amorphous Sb37Ge24Se39 was studied in r²SCAN with HSE06's shift (remark: a learned potential made the glass), where its n (λ = 1550 nm) equals 4.250.
Within r²SCAN with HSE06's shift, non-crystalline Hf₀.₅₃Ba₀.₃₅Al₀.₁₂O₁.₅₉ (remark: a learned potential made the glass) is found to have a theoretical Tauc gap of 5.38 eV and a n (λ = 633 nm) of 1.907.
amorphous Sn57In43 oxide was studied in r²SCAN+rVV10 (remark: a learned potential made the glass), where its density (d) equals 6.646 g/cc, its Young's modulus equals 120 GPa, its average cation coordination number equals 5.73, its average nearest-neighbor bond length equals 2.101 Å and its energy of formation from the elements equals -1.76 eV/atom.
Within r²SCAN+rVV10, non-crystalline Al₀.₄₁Mg₀.₂₇Hf₀.₁₈Si₀.₁₄O₁.₅₂₅ (remark: a learned potential made the glass) is found to have a density (d) of 4.412 g/cc, a Young's modulus of 122 GPa, an average cation coordination number of 4.81, an average nearest-neighbor bond length of 1.912 Å and an energy of formation from the elements of -3.22 eV/atom.
non-crystalline Si₀.₃₇B₀.₂₄Al₀.₂₂La₀.₁₇O₁.₆₈₅ was studied in r2SCAN (remark: a learned potential made the glass), where its static k value equals 7.84.
Within r²SCAN+rVV10, non-crystalline Si₀.₅₇Ca₀.₁₇B₀.₁₄Ti₀.₁₂O₁.₇₆ (remark: a learned potential made the glass) is found to have a density (d) of 2.612 g/cc, a Young's modulus of 67.9 GPa, an average cation coordination number of 4.33, an average nearest-neighbor bond length of 1.819 Å and an energy of formation from the elements of -3.02 eV/atom.
non-crystalline Ta₀.₈Si₀.₀₉Al₀.₀₆Hf₀.₀₅O₂.₃₇ was studied in r2SCAN (remark: a learned potential made the glass), where its static k value equals 16.2.
non-crystalline Sn₀.₅₆Ga₀.₃Zn₀.₀₉In₀.₀₅O₁.₇₃₅ was studied in r²SCAN+rVV10 (remark: a learned potential made the glass), where its density (d) equals 6.344 g/cc, its Young's modulus equals 129 GPa, its average cation coordination number equals 5.50, its average nearest-neighbor bond length equals 2.031 Å and its energy of formation from the elements equals -1.81 eV/atom.
non-crystalline hafnium oxynitride (N/(N+O) = 0.11) was studied in r2SCAN (remark: a learned potential made the glass), where its static k value equals 20.2.
Within r²SCAN+rVV10, amorphous La46Hf31Al23 oxide (remark: a learned potential made the glass) is found to have a density (d) of 6.591 g/cc, a Young's modulus of 99.3 GPa, an average cation coordination number of 6.01, an average nearest-neighbor bond length of 2.256 Å and an energy of formation from the elements of -3.64 eV/atom.
Within r2SCAN, a-Ti₀.₇W₀.₁₆Ni₀.₁₄ (remark: a learned potential made the glass) is found to have a density (d) of 7.394 g/cc, a mean coordination number of 12.5, an average nearest-neighbor bond length of 2.839 Å and an energy of formation from the elements of 0.0206 eV/atom.
non-crystalline Ge₀.₃₆Si₀.₂₇Te₀.₃₇ was studied in r2SCAN (remark: a learned potential made the glass), where its static k value equals 20.1.
Within r²SCAN with HSE06's shift, amorphous Sb59Te23Se18 (remark: a learned potential made the glass; this method failed a lab check: Tauc gap, between like materials) is found to have a theoretical Tauc gap of 0.488 eV.
Within r²SCAN+rVV10, amorphous Sn42In27Si25Ga6 oxide (remark: a learned potential made the glass) is found to have a density (d) of 5.572 g/cc, a Young's modulus of 103 GPa, an average cation coordination number of 5.26, an average nearest-neighbor bond length of 2.001 Å and an energy of formation from the elements of -2.06 eV/atom.
non-crystalline La₀.₄₃Ga₀.₃₇Nb₀.₂O₁.₇ was studied in r²SCAN with HSE06's shift (remark: a learned potential made the glass), where its theoretical Tauc gap equals 4.76 eV and its n (λ = 633 nm) equals 2.016.
non-crystalline Ge₀.₃₅Te₀.₅Se₀.₁₅ was studied in r²SCAN with HSE06's shift (remark: a learned potential made the glass), where its n (λ = 1550 nm) equals 4.085.
Within r²SCAN+rVV10, non-crystalline Zr₀.₆₄Hf₀.₃₆Ox (remark: a learned potential made the glass) is found to have a density (d) of 6.924 g/cc, a Young's modulus of 141 GPa, an average cation coordination number of 6.53, an average nearest-neighbor bond length of 2.123 Å and an energy of formation from the elements of -3.68 eV/atom.
non-crystalline La₀.₅₆Zr₀.₂₅Al₀.₁₉O₁.₆₂₅ was studied in r²SCAN with HSE06's shift (remark: a learned potential made the glass), where its theoretical Tauc gap equals 5.31 eV and its n (λ = 633 nm) equals 2.025.
amorphous Sn68In18Zn14 oxide was studied in r2SCAN (remark: a learned potential made the glass), where its static k value equals 15.2.
As–Te–Se–S glass (50 at.% As, 17 at.% Te, 28 at.% Se and 5 at.% S) was studied in r²SCAN with HSE06's shift (remark: a learned potential made the glass), where its n (λ = 1550 nm) equals 3.312.
Within r²SCAN+rVV10, non-crystalline La₀.₉Mg₀.₁O₁.₄₅ (remark: a learned potential made the glass) is found to have a density (d) of 6.087 g/cc, a Young's modulus of 80.1 GPa, an average cation coordination number of 6.11, an average nearest-neighbor bond length of 2.419 Å and an energy of formation from the elements of -3.57 eV/atom.
Within r²SCAN+rVV10, non-crystalline Si₀.₅Te₀.₅O₂ (remark: a learned potential made the glass) is found to have a density (d) of 4.122 g/cc, a Young's modulus of 54.7 GPa, an average cation coordination number of 4.08, an average nearest-neighbor bond length of 1.795 Å and an energy of formation from the elements of -2.00 eV/atom.
non-crystalline As₀.₂₁Te₀.₂₉Se₀.₅ was studied in r²SCAN+rVV10 (remark: a learned potential made the glass), where its density (d) equals 4.847 g/cc, its Young's modulus equals 15.5 GPa, its mean coordination number equals 2.27, its average nearest-neighbor bond length equals 2.524 Å and its energy of formation from the elements equals 0.0367 eV/atom.
Within r2SCAN, amorphous Si56Al25Zr19 oxynitride with 24% N (remark: a learned potential made the glass) is found to have a static k value of 9.44.
Within r²SCAN+rVV10, non-crystalline Ca₀.₄₂Si₀.₃₃Al₀.₂₅O₁.₄₅₅ (remark: a learned potential made the glass) is found to have a density (d) of 2.819 g/cc, a Young's modulus of 80.9 GPa, an average cation coordination number of 4.89, an average nearest-neighbor bond length of 2.049 Å and an energy of formation from the elements of -3.25 eV/atom.
non-crystalline As₀.₀₅Sb₀.₆Se₀.₃₅ was studied in r²SCAN+rVV10 (remark: a learned potential made the glass), where its density (d) equals 5.717 g/cc, its Young's modulus equals 27.7 GPa, its mean coordination number equals 2.85, its average nearest-neighbor bond length equals 2.762 Å and its energy of formation from the elements equals -0.0418 eV/atom.
non-crystalline Zr₀.₆₂La₀.₃₈O₁.₈₁ was studied in r²SCAN with HSE06's shift (remark: a learned potential made the glass), where its theoretical Tauc gap equals 5.15 eV and its n (λ = 633 nm) equals 2.118.
Within r2SCAN, a-Fe₀.₇₁Zr₀.₁₇Co₀.₁₂ (remark: a learned potential made the glass) is found to have a density (d) of 7.571 g/cc, a mean coordination number of 12.5, an average nearest-neighbor bond length of 2.685 Å and an energy of formation from the elements of 0.0433 eV/atom.
Within r2SCAN, non-crystalline Si₀.₆₉Ca₀.₁₈P₀.₁₃O₁.₈₈₅ (remark: a learned potential made the glass) is found to have a static k value of 5.37.
non-crystalline La₀.₆₆Al₀.₃₄O₁.₅ was studied in r²SCAN+rVV10 (remark: a learned potential made the glass), where its density (d) equals 5.419 g/cc, its Young's modulus equals 85.7 GPa, its average cation coordination number equals 5.83, its average nearest-neighbor bond length equals 2.315 Å and its energy of formation from the elements equals -3.56 eV/atom.
non-crystalline Si₀.₅₅Ba₀.₄₅O₁.₅₅ was studied in r²SCAN+rVV10 (remark: a learned potential made the glass), where its density (d) equals 4.076 g/cc, its Young's modulus equals 52.6 GPa, its average cation coordination number equals 5.56, its average nearest-neighbor bond length equals 2.331 Å and its energy of formation from the elements equals -3.18 eV/atom.
Within r2SCAN, non-crystalline Ge₀.₃₄Te₀.₂₇Se₀.₃₉ (remark: a learned potential made the glass) is found to have a static k value of 14.0.